Calculated properties

Within r2SCAN+rVV10, an O atom (bonded to C, and to 2 W of the surface; one of 2 alike) of intact adsorbed tricarbonyl(2,3-dimethylbutadiene)ruthenium on bare (110)-oriented tungsten surface (coverage 0.88 per nm²) (remark: at best metastable, as a reacted form is lower) is found to have an oxygen–carbon bond length of 1.36 Å, a shortest O–W_surf bond distance of 2.13 Å, a largest O(adsorbate)–W(surface) bond distance of 2.30 Å and a vertical distance above the highest heavy atom of the adsorbate-free surface of 1.7 Å.
Within r2SCAN+rVV10, an O atom (in C2F3O2; bonded to C, and to Zr of the surface) of reacted CF3COOH (split into C2F3O2 (on Zr) and H (on O)) on hydroxylated monoclinic ZrO2(-111), with 4.5 bridging OH per nm² (coverage 0.75 per nm²) (remark: other products may be lower) is found to have an oxygen–carbon bond length of 1.26 Å, an O–Zr(surf) bond length of 2.24 Å and a vertical distance above the highest heavy atom of the adsorbate-free surface of 0.5 Å.
An O atom (bonded to C and Si; one of 4 alike) of gaseous tetramethoxysilane (Si(OMe)4) (isolated molecule) was studied in r2SCAN+rVV10, where its oxygen–carbon bond length equals 1.42 Å and its oxygen–silicon bond length equals 1.62 Å.
Within r2SCAN+rVV10, an O atom (bonded to C and Hf; accepting an H bond from O) of intact adsorbed Hf(OMe)4 on HfO₂(1̄11) (monoclinic, hydroxylated, 2.3 terminal OH nm⁻² + 2.3 bridging OH nm⁻²) (coverage 0.76 per nm²) (remark: a bond of the surface opens) is found to have an oxygen–carbon bond length of 1.42 Å, an oxygen–hafnium bond length of 2.04 Å, a d(H···A) of the H-bond accepted from O of 1.68 Å and a vertical distance above the highest heavy atom of the adsorbate-free surface of 1.1 Å.